crystal	case	functional	remark	ΔE_seg from a substitutional site in bulk RhAl (negative = attractive) [eV]
Cl→Rh substitution (Cl in place of Rh) at the Σ3 (112)[1-10] symmetric tilt GB in CsCl-structure RhAl	solute on the Rh site 0.8 Å away from the interface plane, boundary area of 0.87 nm² per solute atom	r²SCAN	not checked against measurements	-1.48